First-principles data

Q: What does r²SCAN give for a Sb dopant on a Si site in β-MoSi₂ (P6₂22) (remark: may be far off, from a poor partition)?
A: The Bader charge of the Sb atom (defect charge +1) is -0.06 e.

Task: estimate the ωB97M-V//ωB97X-D3(BJ) result for the gas-phase dissociation BCl(NEt2) → B(NEt2) + Cl (remark: not checked against measurements).
Answer: bond dissociation energy at 0 K 3.65 eV

Task: estimate the r²SCAN+rVV10 result for the etch step (*Si)SiF3 → *SiF + SiF2(g) (SiF2 leaving) on Si(111) terminated with one H per outermost Si atom (1.15 nm² slab cell).
Answer: length of the new Si-F bond in the product 1.62 Å

Task: estimate the RPBE ΔSCF on r²SCAN+rVV10 geometries result for a surface Mo atom (bonded to O and 10 Mo, and to Cl of the adsorbate; 1.1 Å below the adsorbate-free surface's top heavy atom; one of 2 alike) beside reacted SiH2Cl2 (split into ClH2Si (on O) and Cl (on Mo)) on Mo(110) with one threefold-site O atom per two top-layer Mo atoms (2×1 periodicity) (0.89 nm⁻² coverage) (remark: its lab check passed, but had no case like this; other products may be lower).
Answer: core-level Mo 3d5/2 binding energy (from the Fermi level, calibrated to one measured line) 228.06 eV and core-level Mo 3d5/2 binding-energy shift (relative to the substrate's own line) 0.16 eV

Q: What does LAK on r²SCAN geometries give for an O atom (bonded to 2 In and 1 Ga at 1.82 to 2.14 Å) in amorphous indium gallium oxide with an atomic In:Ga ratio of 1:5 (no defects, quench #1) (remark: such values missed their lab check; a learned potential made the glass)?
A: The quadrupole coupling C_Q of ¹⁷O is 2.93 MHz.

Q: What does scalar-relativistic r²SCAN give for an isolated system of one neutral magnesium atom and one neutral silicon atom (lowest state found, V(r)/(Z_1Z_2e²/4πε_0r)) (remark: not checked against measurements)?
A: The screening function (0.8 Å apart) is 0.0343, the screening function (0.9 Å apart) is 0.0249, the screening function (1 Å apart) is 0.0188, the screening function (1.1 Å apart) is 0.0146, the screening function (1.2 Å apart) is 0.0115 and the screening function (1.3 Å apart) is 0.00917.

Task: estimate the PBEsol on r²SCAN+rVV10 geometries result for an isolated slab of 4 cation layers cleaved from bulk rutile TiO₂ (P42/mnm) along the (110) plane (uncovered surfaces) (remark: not checked against measurements).
Answer: surface energy (mean of both faces) 0.52 J/m2 and magnitude of the difference between its faces' vacuum levels 0.00 eV

Q: What does r²SCAN give for an O atom (bonded to 1 In and 2 Ga; 2.72 Å from the defect) at interstitial H (charge +1; as a hydroxyl; nearest metals In at 2.7 Å, In at 2.7 Å, Ga at 2.9 Å, In at 3.6 Å and Ga at 4.0 Å) in InGaZnO₄ (amorphous, low density, 5.53 g/cm³) (remark: not checked against measurements; a learned potential made the glass; without the cell's charged background, about 0.2 eV higher per unit of positive charge; with the core hole its sign may differ)?
A: The initial-state O 1s binding-energy shift (relative to its element's mean in the defect-free film) is -0.22 eV and the initial-state O 1s binding-energy shift (relative to the same atom without the defect) is -0.31 eV.